First-principles data

crystal; case; method; remark; Sm substitution energy, bixbyite-structure Sm2O3 consumed and monoclinic HfO2 produced [eV per Sm]
m-Hf0.5Zr0.5O2 (001) slab in vacuum (P21/c, 6 cation layers); Hf and Zr in alternate planes, 2×1 cell, bare, doped with 2 Sm for Hf and 1 O vacancy per 53 Å² cell, dopants in the middle layers; PBEsol on r2SCAN+rVV10 geometries; "not checked against measurements; includes a rearrangement of a face"; 0.465